1. KAgFeF6 [I-4, no. 82], couplings: orders-hse06, transition: Néel, kelvin: 300: UppASD on a fit to orders in HSE06 maximum magnon frequency ν_max (T = 300 K) 60.4 THz, magnon linewidth at the top of the spin-wave spectrum (300 K) 6.0 THz, Néel temperature used in the spin-dynamics simulation 567 K
2. SrFe2O4 [P2_1, no. 4], couplings: orders-hse06, transition: Néel, kelvin: 300: UppASD on a fit to orders in HSE06 maximum magnon frequency ν_max (T = 300 K) 26.3 THz, magnon linewidth at the top of the spin-wave spectrum (300 K) 1.3 THz, Néel temperature used in the spin-dynamics simulation 971 K
3. RbAgFeF6 [Cccm, no. 66], couplings: orders-hse06, transition: Néel, kelvin: 300: UppASD on a fit to orders in HSE06 maximum magnon frequency ν_max (T = 300 K) 84.5 THz, magnon linewidth at the top of the spin-wave spectrum (300 K) 5.0 THz, Néel temperature used in the spin-dynamics simulation 622 K
4. Fe11O16 [Imma, no. 74], couplings: orders-hse06, transition: Néel, kelvin: 300: UppASD on a fit to orders in HSE06 maximum magnon frequency ν_max (T = 300 K) 35.9 THz, magnon linewidth at the top of the spin-wave spectrum (300 K) 2.0 THz, Néel temperature used in the spin-dynamics simulation 1025 K
5. CaRu2O6 [P-31m, no. 162]: UppASD on a fit to orders in HSE06 (remark: near the ordering temperature) maximum magnon frequency ν_max (T = 300 K) 14.1 THz
6. Ni6Fe2O9 [P-31m], couplings: orders-hse06, transition: Néel, kelvin: 300: UppASD on a fit to orders in HSE06 maximum magnon frequency ν_max (T = 300 K) 21.6 THz, magnon linewidth at the top of the spin-wave spectrum (300 K) 2.7 THz, Néel temperature used in the spin-dynamics simulation 522 K
7. BaYCuFeO5 [P4mm, no. 99], couplings: orders-hse06, transition: Néel, kelvin: 300: UppASD on a fit to orders in HSE06 maximum magnon frequency ν_max (T = 300 K) 69.6 THz, magnon linewidth at the top of the spin-wave spectrum (300 K) 3.9 THz, Néel temperature used in the spin-dynamics simulation 688 K
8. SrLaFeMoO6 [P2_1/m, no. 11], couplings: orders-hse06, transition: Néel, kelvin: 300: UppASD on a fit to orders in HSE06 maximum magnon frequency ν_max (T = 300 K) 36.3 THz, magnon linewidth at the top of the spin-wave spectrum (300 K) 2.5 THz, Néel temperature used in the spin-dynamics simulation 637 K